According to GFN1-xTB (tight binding), ordered In0.5Ga1.5O3 (Cm, monoclinic) (+1.5% uniaxial strain along [010]) has an elastic strain energy of 1.531 meV per atom and a uniaxial stress (+ tensile, − compressive) of 2.721 GPa.
According to PET-MAD-S 1.6 (machine-learned potential), ordered Hf0.8Zr0.2N (R-3m, rhombohedral) (-1% biaxial strain in the (0001) plane) has an elastic strain energy of 2.615 meV per atom and an average in-plane stress (tensile positive) of -3.582 GPa.